r2SCAN+U run on Ba2HoCu2CoO7 in Pmmm finished: B0 = 121 GPa
r2SCAN run on orthorhombic VRhAs in Pnma, #62 finished: elongation ratio of the Wulff shape = 1.03, flatness of the crystal's equilibrium form = 1.09, Wulff area ratio A_{hkl}/A_total for the dominant form = 38 %, weighted surface energy of the Wulff shape = 1.601 J m-2, energy of formation for a particle 5 nanometres in size = -0.431 eV atom⁻¹, equilibrium morphology sphericity = 0.94
r2SCAN run on monoclinic Zr₆Nb₂O₁₇(911̄) slab in C2, #5 finished: surface energy σ = 1.4 J m-2
HSE06 run on triclinic Zn₁₆PtSi₁₅O₄₈ in P1, #1 finished: theoretical band gap Eg = 2.6 eV
r2SCANh run on orthorhombic HfSn₁₅O₃₂ in Fmmm, #69 finished: theoretical band gap Eg = 3.0 eV
r2SCAN run on cubic Ti₄As₃(310) slab in I4̄3d, #220 finished: surface energy σ = 1.3 J m-2
r2SCAN run on monoclinic HfZr₂C₂ in C2/m, #12 finished: formation enthalpy = -0.9 eV atom⁻¹
r2SCAN run on triclinic Sr₇MgMn₄Sb₄O₂₄ in P1, #1 finished: shear modulus G = 76 GPa, modulus of elasticity = 193 GPa
r2SCAN run on monoclinic CaLaFeVO₆ in Pc, #7 finished: B0 = 175 GPa
HSE06+D3 run on cubic In₃Al₅O₁₂ in Ia3̄d, #230 finished: theoretical minimum direct band gap = 4.53 eV, theoretical band gap in the presence of spin-orbit coupling = 4.46 eV, calculated density = 5.52 g/cm3, energy above the convex hull of competing phases = 64 meV/atom
r2SCAN run on BiMoO4 in Pnna, (120) surface finished: surface energy σ = 0.6 J m-2
RPBE run on orthorhombic Pd₃Ge₂(110) slab in Cmcm, #63 finished: work function φ = 4.4 eV
r2SCAN run on tetragonal Tb₅Ni₂Bi in I4/mcm, #140 (remark: 4f moments left out) finished: magnetic moment per atom = 0.0 Bohr magnetons per atom
r2SCAN run on cubic PbMg₂₆Se₂₇ in Fm3̄m, #225 finished: Debye velocity vD = 3.52 km s⁻¹, fastest elastic wave speed in any crystal direction = 5.36 km s⁻¹, min. single-crystal sound speed (all directions) = 3.14 km s⁻¹, longitudinal acoustic impedance of the polycrystalline aggregate = 23.3 MRayl, minimum lattice thermal conductivity at 300 K (Cahill model) = 0.78 W/m·K
r2SCAN+rVV10 run on monoclinic Mg₂HgZn₂Se₅ in Cm, #8 finished: shear modulus G = 20 GPa, modulus of elasticity = 54 GPa
HSE06 run on orthorhombic TaNbO₄ in Cmmm, #65 finished: theoretical band gap Eg = 0.0 eV
r2SCAN run on monoclinic Mg₇Al₂₂O₄₀ in Cm, #8 finished: B0 = 203 GPa
the study of adsorption in BEEF-vdW (on RPBE's structures) run on monoclinic Ni₅O₄(AsO₄)₂(010) slab in C2/m, #12 finished: BEEF-vdW error estimate for E_ads(O) = 0.30 eV
r2SCAN run on hexagonal TiTaSnC in P6₃mc, #186 finished: shear modulus G = 80 GPa, modulus of elasticity = 207 GPa
r2SCAN+rVV10 run on rhombohedral CoSnF₆ in R3̄, #148 finished: largest atomic magnetic moment = 2.62 μ_B, magnetic polarization J = 0.00 T, FM stabilisation energy against the most favourable competing order = -1 meV per magnetic atom
r2SCAN run on Co19Si8B4 in C2, (11-2) surface finished: surface energy σ = 2.3 J m-2
r2SCAN run on monoclinic CuNb₃O₈ in P2₁/c, #14 finished: calculated density = 5.63 g/cm3, energy above the convex hull of competing phases = 18 meV/atom, E_coh = 6.40 eV atom⁻¹
r2SCAN+rVV10 run on orthorhombic LiNdBi in Pnma, #62 finished: B0 = 48 GPa
r2SCAN run on monoclinic SrGe₇N₁₀ in Pc, #7 finished: volume = 14 Å^3/atom